DFT results

Within r²SCAN, La3Zn2In3 [Immm] is found to have a L* value of 83, a CIELAB a* (+ red, − green) of 0.00, a colour coordinate b* of 4 and a CIELAB chroma C* of 4. La3Rh2Zn4 [C2/m] was studied in r²SCAN, where its L* value equals 77, its CIELAB a* (+ red, − green) equals 0.00, its colour coordinate b* equals -1 and its CIELAB chroma C* equals 1. LaAgGa3 [I-4m2] was studied in r²SCAN, where its L* value equals 80, its CIELAB a* (+ red, − green) equals -1, its colour coordinate b* equals -1 and its CIELAB chroma C* equals 2. HfZr2IrAu2In3 [Amm2] was studied in r²SCAN, where its L* value equals 78, its CIELAB a* (+ red, − green) equals 0.00, its colour coordinate b* equals 8 and its CIELAB chroma C* equals 8. RhPdSb4 [P21/c] was studied in r²SCAN, where its L* value equals 82, its CIELAB a* (+ red, − green) equals -1, its colour coordinate b* equals 2 and its CIELAB chroma C* equals 3. SmOs4B4 [P42/n] was studied in r²SCAN, where its L* value equals 75, its CIELAB a* (+ red, − green) equals 0.00, its colour coordinate b* equals 1 and its CIELAB chroma C* equals 1. Ba2CoIrGa6 [R-3m] was studied in r²SCAN, where its L* value equals 76, its CIELAB a* (+ red, − green) equals 0.00, its colour coordinate b* equals -1 and its CIELAB chroma C* equals 1. Within r²SCAN, Sc6MgNi2 [Immm] is found to have a L* value of 77, a CIELAB a* (+ red, − green) of 1, a colour coordinate b* of 1 and a CIELAB chroma C* of 2. Within r²SCAN, PdTi3S6 [R-3] is found to have a L* value of 68, a CIELAB a* (+ red, − green) of 5, a colour coordinate b* of 7 and a CIELAB chroma C* of 8. Sr2Bi [I4/mmm] was studied in r2SCAN+rVV10, where its L* value equals 66, its CIELAB a* (+ red, − green) equals -1, its colour coordinate b* equals -12 and its CIELAB chroma C* equals 12. La2Pd2Al [Immm] was studied in r²SCAN, where its L* value equals 79, its CIELAB a* (+ red, − green) equals 1, its colour coordinate b* equals 14 and its CIELAB chroma C* equals 14. Within r²SCAN, Pd2AgAu3 [Fddd] is found to have a L* value of 79, a CIELAB a* (+ red, − green) of 1, a colour coordinate b* of 4 and a CIELAB chroma C* of 4. Y2PdS [Cmcm] was studied in r²SCAN, where its L* value equals 73, its CIELAB a* (+ red, − green) equals -2, its colour coordinate b* equals 20 and its CIELAB chroma C* equals 20. Within r²SCAN, Sr2LaMg [P4mm] is found to have a L* value of 81, a CIELAB a* (+ red, − green) of -1, a colour coordinate b* of 5 and a CIELAB chroma C* of 5. Within r²SCAN, Sc2Ru4Al3 [P-3m1] is found to have a L* value of 76, a CIELAB a* (+ red, − green) of 4, a colour coordinate b* of 4 and a CIELAB chroma C* of 6. CsCl-type TbZn was studied in r²SCAN, where its L* value equals 77, its CIELAB a* (+ red, − green) equals 1, its colour coordinate b* equals 1 and its CIELAB chroma C* equals 2. Within r²SCAN, Ba2ZnGa3 [Fmmm] is found to have a L* value of 67, a CIELAB a* (+ red, − green) of 20, a colour coordinate b* of -5 and a CIELAB chroma C* of 21. Within r²SCAN, Sr3MgRh3 [Cmcm] is found to have a L* value of 76, a CIELAB a* (+ red, − green) of -1, a colour coordinate b* of 4 and a CIELAB chroma C* of 4. Within r²SCAN, BaMg4In [Cmcm] is found to have a L* value of 84, a CIELAB a* (+ red, − green) of -1, a colour coordinate b* of -2 and a CIELAB chroma C* of 2. PdPtZn [Cmmm] was studied in r²SCAN, where its L* value equals 81, its CIELAB a* (+ red, − green) equals 0.00, its colour coordinate b* equals 4 and its CIELAB chroma C* equals 4. Within r²SCAN, Zr3Pd4Zn2 [C2/m] is found to have a L* value of 74, a CIELAB a* (+ red, − green) of 2, a colour coordinate b* of 6 and a CIELAB chroma C* of 7. BaNiIn [C2/m] was studied in r²SCAN, where its L* value equals 76, its CIELAB a* (+ red, − green) equals 1, its colour coordinate b* equals 4 and its CIELAB chroma C* equals 4. Within r2SCAN+rVV10, Y3AuSe2 [Immm] is found to have a L* value of 69, a CIELAB a* (+ red, − green) of -6, a colour coordinate b* of 13 and a CIELAB chroma C* of 14. Zn4In2Ga5 [C2/m] was studied in r²SCAN, where its L* value equals 92, its CIELAB a* (+ red, − green) equals 0.00, its colour coordinate b* equals 0.00 and its CIELAB chroma C* equals 0.00.